Calculated properties

## MgSb2H2F14 (Pnma)
HSE06 results
calculated energy gap: 7.30 eV

## Mo3S3I (R-3)
HSE06 results
calculated energy gap: 0.00 eV
measured: band gap = 0 eV (a metal, no gap)

## VNiPt6 (P4/mmm)
r2SCAN results
calculated energy gap: 0.00 eV

## Ca₆Au₂N₃Cl (P3̄m1)
HSE06 results
calculated energy gap: 1.45 eV

## potassium palladium hafnium fluoride (KPdHfF₇) (Pnna)
r2SCAN results
calculated energy gap: 2.26 eV

## CeY₃(BO₃)₄ (R32)
HSE06 results
calculated energy gap: 4.77 eV

## cerium nickel silicide (Ce₃Ni₂Si₄) (C2/m)
HSE06 results
calculated energy gap: 0.00 eV

## calcium chromium fluoride (Ca₂CrF₆) (P2₁/c)
HSE06 results
calculated energy gap: 3.98 eV

## lithium iridium copper hydride (Li₂IrCuH₆) (P3̄m1)
HSE06 results
calculated energy gap: 2.32 eV

## intermetallic CuAu (I4₁/amd)
HSE06 results
calculated energy gap: 0.00 eV

## aluminum tantalum telluride (AlTa₃Te₆) (Pnma)
HSE06 results
calculated energy gap: 0.00 eV

## Cs3Rb3NiF8 (R-3m)
HSE06 results
calculated energy gap: 4.73 eV